DFT results

| Compound | Space group | Method | Result |
|---|---|---|---|
| Mg$_2$YSi$_2$ | P4/mmm | r2SCAN meta-GGA | electric field gradient (EFG) V$_{zz}$ at yttrium nuclei 0.97 ×10²¹ V/m²; electric field gradient asymmetry η at the yttrium nucleus 0.00; electric field gradient (EFG) V$_{zz}$ at magnesium nuclei 0.56 ×10²¹ V/m²; electric field gradient asymmetry η at the magnesium nucleus 0.25; magnitude of the Mg quadrupole coupling constant 2.68 MHz; frequency of the uppermost Mg NQR line 0.795 MHz |
| WYBa$_2$O$_6$ | C2/m | r²SCAN+U | crystallographic density D$_x$ 7.15 g/cc |
| Al$_4$Cu$_9$La | I4/mcm | r2SCAN meta-GGA | ΔE$_f$ -0.32 eV per atom |
| AlW$_6$V$_2$ | C2/m | r2SCAN meta-GGA | magnitude of the Al quadrupole coupling constant 2.05 MHz; frequency of the uppermost Al NQR line 0.570 MHz |
| GaPtCe | Pnma | r2SCAN meta-GGA | average Bader charge of Ce 1.49 e; average Bader charge of Pt -1.58 e; average Bader charge of Ga 0.09 e |
| Ga$_4$Pt$_3$RhCa$_2$ | P$\bar{4}$m2 | r2SCAN meta-GGA | ΔE$_f$ -0.94 eV per atom |
| Ba3NbP4 | Pnma | r²SCAN+rVV10 | occupation n_5p per Ba atom 6.0; normalized first moment of the occupied Ba 5p projected density of states about E$_F$ -13.71 eV; occupation n_4d per Nb atom 4.3; normalized first moment of the occupied Nb 4d projected density of states about E$_F$ -2.88 eV; occupation n_3p per P atom 4.2; normalized first moment of the occupied P 3p projected density of states about E$_F$ -2.58 eV |
| Al$_5$IrNiSr | Imm2 | r2SCAN meta-GGA | shortest Ni–Al bond length 2.25 Å; shortest Ir–Al bond length 2.37 Å; shortest Sr–Ni bond length 3.33 Å |